Calculated properties

Formula, Symmetry, Case, Functional, Remark, Result
Zr3ZnN, No. 63, "(110) surface, 9.5 Å slab", CHGNet 0.3.0 (machine-learned potential), -, surface energy 1.2 J/m²
Mn3Cr7FeSi5, R3m, -, MACE-MPA-0 (machine-learned potential), -, shear modulus (Hill average) 65.92 GPa; Young's modulus (Hill average) 173.3 GPa; highest zone-centre vibration of the computed cell 366.0 cm⁻¹; Poisson's ratio (Hill average) 0.315; longitudinal speed of sound in a polycrystal 6.040 km/s; transverse speed of sound in a polycrystal 3.141 km/s
AlGa5P2As4, No. 12, -, r²SCAN, -, elastic Debye temperature 292.0 K
Cu2HgSnSe3S, Cm, -, MACE-MPA-0 (machine-learned potential), -, volume 25 Å³ per atom
YCu7O12, No. 204, "neutral vacant Cu site (Va_Cu) (6-fold site), pure-element reservoirs, 40-atom supercell", PBEsol, -, formation energy 3.6 eV
MgHf4Zr5, No. 123, "neutral N in an interstitial position (N_i), pure-element reservoirs, 40-atom supercell", r²SCAN, doubtful, formation energy -4.1 eV
IrCo3, No. 187, "(11-20) surface, 6.4 Å slab", HSE06, -, density of states within about 0.2 eV of the Fermi level 0.224 states/eV per atom; spin polarisation near the Fermi level 12.02 %; largest spin moment on one atom 2.279 μB
Ta3W3B4, C2, -, r²SCAN, -, density of states within about 0.4 eV of the Fermi level 0.302 states/eV per atom